Computed values

Crystal & Symmetry & System & Theory & Remark & Result \\
\hline
m-ZrO$_{2}$ & - & C–Cl complex ($\mathrm{C_{O}}$–$\mathrm{Cl_{O}}$), charge 0, spin 1/2, on the O site with 4 Zr at a mean 2.21 Å and the O site with 3 Zr at a mean 2.09 Å, about C1 symmetry, nucleus: Zr with 6 O at 2.03 to 2.22 Å and 1 Cl at 2.44 Å, 4.71 Å from the atom with the most spin & HSE & this charge is never the stable one; the isotropic part is numerically unsure by about 3 MHz; the isotropic part lacks core polarization & isotropic ⁹¹Zr hyperfine coupling a -13.6 MHz \\
Ge & Fd$\bar{3}$m, #227 & Ti_i at the 90° Shockley partial, Burgers vector 1/6⟨112⟩, line along ⟨110⟩, glide plane (111), core structure: glide set, with the double-period reconstruction, one defect per 16.1 Å of line & r²SCAN & - & distance from Ti to its nearest atom (at the core, charge 0) 2.45 Å; Löwdin charge of Ti (at the core, charge 0) 0.65 e; distance of its best site from the core's centre (charge 0) 1.7 Å; excess Voronoi volume of its best site in the clean core (charge 0) -0.8 % \\